Simulation summary

At the rev-vdW-DF2 level, solid Ta(dmamp)2(NtBu)Cl (molecular crystal, space group P21/c, 4 formula units per primitive cell) shows a shortest non-bonded Ta...C distance between molecules of 4.14 Å.